Relaxed structures from a DFT study of the etch step (*Si)2(*SiH)Si• + HCl(g) → (*Si)2(*SiH)SiCl + H(g) (the dangling bond taking Cl from HCl) on Si(100)-(2×1), with one H on each dimer atom

They can include metastable forms, forms that only their symmetry keeps from distorting, and reference structures, such as a clean host or a free molecule. Many lattices were held, and may come from another functional. Learned potentials proposed many of the starting structures, and made any amorphous part.

A slab (1 Cl, 24 H and 56 Si atoms, net moment 1 μB), relaxed in r2SCAN+rVV10 with the first 32 atoms held:
81
Lattice="10.8715 0 0 0 10.8715 0 0 0 27.5" pbc="T T F"
H 0.806 0.806 6.005
H 6.239 0.804 6
H 1.912 1.912 6.005
H 7.35 1.914 6
H 3.524 3.524 6.005
H 8.957 3.522 6
H 4.63 4.63 6.005
H 10.068 4.632 6
H 0.804 6.239 6
H 6.242 6.242 6.005
H 7.348 7.348 6.005
H 1.914 7.35 6
H 3.522 8.957 6
H 8.959 8.959 6.005
H 4.632 10.068 6
H 10.066 10.066 6.005
Si 0 0 6.928
Si 5.436 0 6.928
Si 2.718 2.718 6.928
Si 8.154 2.718 6.928
Si 0 5.436 6.928
Si 5.436 5.436 6.928
Si 2.718 8.154 6.928
Si 8.154 8.154 6.928
Si 4.077 1.359 8.287
Si 9.513 1.359 8.287
Si 1.359 4.077 8.287
Si 6.795 4.077 8.287
Si 4.077 6.795 8.287
Si 9.513 6.795 8.287
Si 1.359 9.513 8.287
Si 6.795 9.513 8.287
Si 8.131 0.023 9.642
Si 5.457 2.696 9.644
Si 10.851 2.739 9.642
Si 8.178 5.412 9.64
Si 2.696 5.459 9.643
Si 0.025 8.13 9.641
Si 5.412 8.175 9.641
Si 2.741 10.848 9.642
Si 1.362 1.359 10.918
Si 4.076 4.079 10.92
Si 6.794 6.792 10.912
Si 9.516 9.513 10.913
Si 6.794 1.358 11.08
Si 9.516 4.077 11.077
Si 1.362 6.797 11.082
Si 4.074 9.51 11.08
Si 2.722 2.719 12.236
Si 5.437 5.435 12.235
Si 8.154 8.152 12.219
Si 0.007 10.866 12.231
Si 8.158 2.718 12.476
Si 0 5.44 12.479
Si 2.715 8.156 12.489
Si 5.432 10.866 12.477
Si 9.591 1.282 13.712
Si 4.005 1.431 13.722
Si 1.428 4.007 13.724
Si 6.727 4.151 13.718
Si 4.156 6.729 13.729
Si 9.433 6.873 13.713
Si 6.871 9.432 13.708
Si 1.281 9.588 13.738
Si 2.209 0.515 14.942
Si 0.502 2.213 14.935
Si 4.942 3.216 14.936
Si 3.248 4.91 14.891
Si 7.653 5.94 14.936
Si 5.957 7.646 14.939
Si 10.345 8.667 14.934
Si 8.651 10.37 14.924
H 2.584 0.156 16.343
H 0.119 2.588 16.328
H 5.321 2.838 16.328
H 8.033 5.566 16.33
H 5.607 8.032 16.335
H 10.673 8.292 16.34
H 8.273 10.743 16.32
Cl 2.684 7.823 17.229
H 1.94 8.812 17.558

A slab (1 Cl, 24 H and 56 Si atoms, net moment 1 μB), relaxed in r2SCAN+rVV10 with the first 32 atoms held:
81
Lattice="10.8715 0 0 0 10.8715 0 0 0 27.5" pbc="T T F"
H 0.806 0.806 6.005
H 6.239 0.804 6
H 1.912 1.912 6.005
H 7.35 1.914 6
H 3.524 3.524 6.005
H 8.957 3.522 6
H 4.63 4.63 6.005
H 10.068 4.632 6
H 0.804 6.239 6
H 6.242 6.242 6.005
H 7.348 7.348 6.005
H 1.914 7.35 6
H 3.522 8.957 6
H 8.959 8.959 6.005
H 4.632 10.068 6
H 10.066 10.066 6.005
Si 0 0 6.928
Si 5.436 0 6.928
Si 2.718 2.718 6.928
Si 8.154 2.718 6.928
Si 0 5.436 6.928
Si 5.436 5.436 6.928
Si 2.718 8.154 6.928
Si 8.154 8.154 6.928
Si 4.077 1.359 8.287
Si 9.513 1.359 8.287
Si 1.359 4.077 8.287
Si 6.795 4.077 8.287
Si 4.077 6.795 8.287
Si 9.513 6.795 8.287
Si 1.359 9.513 8.287
Si 6.795 9.513 8.287
Si 8.13 0.024 9.642
Si 5.459 2.694 9.642
Si 10.847 2.743 9.642
Si 8.175 5.414 9.641
Si 2.693 5.461 9.642
Si 0.022 8.131 9.641
Si 5.411 8.178 9.642
Si 2.74 10.85 9.64
Si 1.359 1.36 10.914
Si 4.076 4.078 10.911
Si 6.793 6.795 10.915
Si 9.511 9.512 10.915
Si 6.794 1.359 11.083
Si 9.509 4.079 11.08
Si 1.357 6.797 11.082
Si 4.075 9.515 11.08
Si 0 0 12.228
Si 2.72 2.719 12.226
Si 5.434 5.434 12.229
Si 8.152 8.153 12.23
Si 8.154 2.719 12.484
Si 10.864 5.441 12.479
Si 2.712 8.161 12.481
Si 5.435 10.87 12.484
Si 9.591 1.281 13.719
Si 3.999 1.435 13.722
Si 1.419 3.994 13.71
Si 6.719 4.155 13.724
Si 4.158 6.734 13.713
Si 9.432 6.875 13.725
Si 6.871 9.434 13.722
Si 1.279 9.594 13.725
Si 2.21 0.51 14.944
Si 0.504 2.208 14.945
Si 4.931 3.222 14.938
Si 3.226 4.924 14.893
Si 7.645 5.943 14.946
Si 5.944 7.647 14.948
Si 10.365 8.661 14.945
Si 8.661 10.364 14.939
H 2.593 0.141 16.337
H 0.121 2.587 16.334
H 8.022 5.563 16.338
H 5.563 8.027 16.338
H 10.741 8.286 16.337
H 8.281 10.747 16.33
H 5.268 2.884 16.351
Cl 2.689 5.45 16.838
H 1.857 6.453 19.39

A slab (1 Cl, 24 H and 56 Si atoms, net moment 1 μB), relaxed in r2SCAN+rVV10 with the first 32 atoms held:
81
Lattice="10.8715 0 0 0 10.8715 0 0 0 27.5" pbc="T T F"
H 0.806 0.806 6.005
H 6.239 0.804 6
H 1.912 1.912 6.005
H 7.35 1.914 6
H 3.524 3.524 6.005
H 8.957 3.522 6
H 4.63 4.63 6.005
H 10.068 4.632 6
H 0.804 6.239 6
H 6.242 6.242 6.005
H 7.348 7.348 6.005
H 1.914 7.35 6
H 3.522 8.957 6
H 8.959 8.959 6.005
H 4.632 10.068 6
H 10.066 10.066 6.005
Si 0 0 6.928
Si 5.436 0 6.928
Si 2.718 2.718 6.928
Si 8.154 2.718 6.928
Si 0 5.436 6.928
Si 5.436 5.436 6.928
Si 2.718 8.154 6.928
Si 8.154 8.154 6.928
Si 4.077 1.359 8.287
Si 9.513 1.359 8.287
Si 1.359 4.077 8.287
Si 6.795 4.077 8.287
Si 4.077 6.795 8.287
Si 9.513 6.795 8.287
Si 1.359 9.513 8.287
Si 6.795 9.513 8.287
Si 8.13 0.024 9.642
Si 5.458 2.695 9.643
Si 10.849 2.741 9.641
Si 8.177 5.412 9.64
Si 2.694 5.46 9.642
Si 0.022 8.131 9.641
Si 5.413 8.176 9.641
Si 2.742 10.848 9.64
Si 1.357 1.356 10.913
Si 4.075 4.078 10.916
Si 6.798 6.797 10.913
Si 9.512 9.512 10.914
Si 6.795 1.359 11.082
Si 9.512 4.077 11.078
Si 1.358 6.796 11.081
Si 4.076 9.512 11.078
Si 2.722 2.713 12.228
Si 5.44 5.432 12.229
Si 8.155 8.153 12.229
Si -0.001 10.87 12.228
Si 8.158 2.718 12.48
Si 10.863 5.443 12.479
Si 2.71 8.162 12.479
Si 5.436 10.866 12.479
Si 9.591 1.281 13.719
Si 3.999 1.424 13.72
Si 1.414 3.994 13.709
Si 6.728 4.155 13.72
Si 4.158 6.74 13.71
Si 9.434 6.876 13.728
Si 6.872 9.435 13.719
Si 1.275 9.592 13.726
Si 3.255 4.898 14.83
Si 2.209 0.506 14.945
Si 0.505 2.207 14.944
Si 4.945 3.207 14.929
Si 7.647 5.944 14.946
Si 5.947 7.649 14.944
Si 10.36 8.666 14.949
Si 8.658 10.368 14.937
H 2.588 0.129 16.337
H 0.128 2.597 16.333
H 5.297 2.855 16.334
H 8.022 5.564 16.339
H 5.555 8.025 16.333
H 10.73 8.299 16.343
H 8.276 10.75 16.328
H 2.364 5.673 16.766
Cl 1.719 6.21 17.787

A slab (1 Cl, 24 H and 56 Si atoms, net moment 1 μB), relaxed in r2SCAN+rVV10 with the first 32 atoms held:
81
Lattice="10.8715 0 0 0 10.8715 0 0 0 27.5" pbc="T T F"
H 0.806 0.806 6.005
H 6.239 0.804 6
H 1.912 1.912 6.005
H 7.35 1.914 6
H 3.524 3.524 6.005
H 8.957 3.522 6
H 4.63 4.63 6.005
H 10.068 4.632 6
H 0.804 6.239 6
H 6.242 6.242 6.005
H 7.348 7.348 6.005
H 1.914 7.35 6
H 3.522 8.957 6
H 8.959 8.959 6.005
H 4.632 10.068 6
H 10.066 10.066 6.005
Si 0 0 6.928
Si 5.436 0 6.928
Si 2.718 2.718 6.928
Si 8.154 2.718 6.928
Si 0 5.436 6.928
Si 5.436 5.436 6.928
Si 2.718 8.154 6.928
Si 8.154 8.154 6.928
Si 4.077 1.359 8.287
Si 9.513 1.359 8.287
Si 1.359 4.077 8.287
Si 6.795 4.077 8.287
Si 4.077 6.795 8.287
Si 9.513 6.795 8.287
Si 1.359 9.513 8.287
Si 6.795 9.513 8.287
Si 8.13 0.023 9.642
Si 5.458 2.696 9.643
Si 10.849 2.742 9.641
Si 8.176 5.413 9.64
Si 2.694 5.46 9.642
Si 0.022 8.13 9.641
Si 5.414 8.175 9.642
Si 2.742 10.848 9.639
Si 1.359 1.357 10.91
Si 4.075 4.079 10.917
Si 6.798 6.796 10.916
Si 9.511 9.51 10.914
Si 6.795 1.36 11.082
Si 9.512 4.079 11.079
Si 1.357 6.795 11.081
Si 4.077 9.512 11.078
Si 10.87 0 12.222
Si 2.722 2.713 12.227
Si 5.438 5.433 12.232
Si 8.158 8.15 12.234
Si 8.158 2.72 12.479
Si 10.863 5.444 12.483
Si 2.709 8.161 12.478
Si 5.437 10.866 12.478
Si 9.591 1.282 13.712
Si 4.001 1.427 13.718
Si 1.413 3.991 13.71
Si 6.728 4.156 13.723
Si 4.155 6.739 13.715
Si 9.437 6.876 13.738
Si 6.873 9.435 13.719
Si 1.275 9.594 13.719
Si 3.25 4.901 14.841
Si 2.209 0.505 14.937
Si 0.503 2.202 14.942
Si 4.943 3.211 14.931
Si 5.947 7.648 14.944
Si 10.361 8.674 14.948
Si 8.658 10.372 14.932
Si 7.648 5.943 14.952
H 2.586 0.129 16.33
H 0.123 2.576 16.333
H 5.294 2.855 16.336
H 8.017 5.562 16.345
H 5.553 8.024 16.332
H 10.736 8.33 16.346
H 8.278 10.758 16.323
H 1.771 5.351 16.625
Cl 0.718 5.566 17.38

A slab (1 Cl, 24 H and 56 Si atoms, net moment 1 μB), relaxed in r2SCAN+rVV10 with the first 32 atoms held:
81
Lattice="10.8715 0 0 0 10.8715 0 0 0 27.5" pbc="T T F"
H 0.806 0.806 6.005
H 6.239 0.804 6
H 1.912 1.912 6.005
H 7.35 1.914 6
H 3.524 3.524 6.005
H 8.957 3.522 6
H 4.63 4.63 6.005
H 10.068 4.632 6
H 0.804 6.239 6
H 6.242 6.242 6.005
H 7.348 7.348 6.005
H 1.914 7.35 6
H 3.522 8.957 6
H 8.959 8.959 6.005
H 4.632 10.068 6
H 10.066 10.066 6.005
Si 0 0 6.928
Si 5.436 0 6.928
Si 2.718 2.718 6.928
Si 8.154 2.718 6.928
Si 0 5.436 6.928
Si 5.436 5.436 6.928
Si 2.718 8.154 6.928
Si 8.154 8.154 6.928
Si 4.077 1.359 8.287
Si 9.513 1.359 8.287
Si 1.359 4.077 8.287
Si 6.795 4.077 8.287
Si 4.077 6.795 8.287
Si 9.513 6.795 8.287
Si 1.359 9.513 8.287
Si 6.795 9.513 8.287
Si 8.13 0.024 9.642
Si 5.455 2.698 9.644
Si 10.851 2.739 9.641
Si 8.178 5.412 9.639
Si 2.695 5.46 9.642
Si 0.024 8.131 9.641
Si 5.412 8.176 9.641
Si 2.741 10.847 9.641
Si 1.361 1.357 10.915
Si 4.075 4.082 10.919
Si 6.794 6.792 10.91
Si 9.514 9.514 10.912
Si 6.792 1.359 11.08
Si 9.514 4.076 11.076
Si 1.361 6.799 11.082
Si 4.074 9.509 11.079
Si 2.719 2.72 12.231
Si 5.433 5.441 12.234
Si 8.151 8.155 12.219
Si 0.002 10.869 12.23
Si 8.154 2.72 12.475
Si 0.001 5.438 12.475
Si 2.717 8.156 12.489
Si 5.43 10.868 12.476
Si 9.59 1.288 13.713
Si 3.999 1.432 13.717
Si 1.428 4.005 13.718
Si 6.721 4.153 13.714
Si 4.152 6.725 13.732
Si 9.429 6.866 13.709
Si 6.865 9.432 13.71
Si 1.288 9.596 13.732
Si 2.208 0.522 14.945
Si 0.501 2.217 14.936
Si 4.937 3.215 14.931
Si 3.243 4.906 14.892
Si 7.647 5.94 14.933
Si 5.951 7.646 14.942
Si 10.337 8.675 14.908
Si 8.643 10.378 14.924
H 2.583 0.168 16.342
H 0.122 2.591 16.329
H 5.316 2.837 16.323
H 8.03 5.566 16.326
H 5.605 8.027 16.34
H 10.66 8.305 16.329
H 8.276 10.74 16.324
H 1.469 8.208 16.895
Cl 2.72 8.012 17.139

A slab (1 Cl, 24 H and 56 Si atoms, net moment 1 μB), relaxed in r2SCAN+rVV10 with the first 32 atoms held:
81
Lattice="10.8715 0 0 0 10.8715 0 0 0 27.5" pbc="T T F"
H 0.806 0.806 6.005
H 6.239 0.804 6
H 1.912 1.912 6.005
H 7.35 1.914 6
H 3.524 3.524 6.005
H 8.957 3.522 6
H 4.63 4.63 6.005
H 10.068 4.632 6
H 0.804 6.239 6
H 6.242 6.242 6.005
H 7.348 7.348 6.005
H 1.914 7.35 6
H 3.522 8.957 6
H 8.959 8.959 6.005
H 4.632 10.068 6
H 10.066 10.066 6.005
Si 0 0 6.928
Si 5.436 0 6.928
Si 2.718 2.718 6.928
Si 8.154 2.718 6.928
Si 0 5.436 6.928
Si 5.436 5.436 6.928
Si 2.718 8.154 6.928
Si 8.154 8.154 6.928
Si 4.077 1.359 8.287
Si 9.513 1.359 8.287
Si 1.359 4.077 8.287
Si 6.795 4.077 8.287
Si 4.077 6.795 8.287
Si 9.513 6.795 8.287
Si 1.359 9.513 8.287
Si 6.795 9.513 8.287
Si 8.13 0.023 9.641
Si 5.456 2.697 9.643
Si 10.85 2.742 9.641
Si 8.178 5.413 9.641
Si 2.694 5.459 9.642
Si 0.023 8.129 9.641
Si 5.413 8.176 9.642
Si 2.742 10.849 9.64
Si 1.361 1.36 10.913
Si 4.072 4.078 10.919
Si 6.797 6.794 10.915
Si 9.512 9.51 10.911
Si 6.794 1.361 11.079
Si 9.515 4.079 11.08
Si 1.357 6.793 11.081
Si 4.076 9.512 11.078
Si 0 -0.001 12.219
Si 2.716 2.72 12.236
Si 5.435 5.434 12.231
Si 8.155 8.153 12.229
Si 5.434 0 12.476
Si 8.159 2.719 12.476
Si -0.001 5.436 12.487
Si 2.712 8.155 12.477
Si 9.592 1.282 13.708
Si 4 1.43 13.719
Si 1.425 4 13.733
Si 6.719 4.147 13.716
Si 4.148 6.727 13.718
Si 9.442 6.879 13.729
Si 6.871 9.441 13.714
Si 1.279 9.592 13.712
Si 2.21 0.502 14.933
Si 0.504 2.198 14.94
Si 4.933 3.217 14.936
Si 3.241 4.915 14.896
Si 7.631 5.954 14.918
Si 5.935 7.66 14.933
Si 10.361 8.68 14.939
Si 8.657 10.375 14.928
H 2.585 0.119 16.327
H 0.119 2.541 16.337
H 5.313 2.842 16.328
H 7.98 5.574 16.328
H 5.569 8.028 16.332
H 10.737 8.333 16.338
H 8.28 10.755 16.322
H 9.756 5.554 16.967
Cl 0.093 5.453 17.397
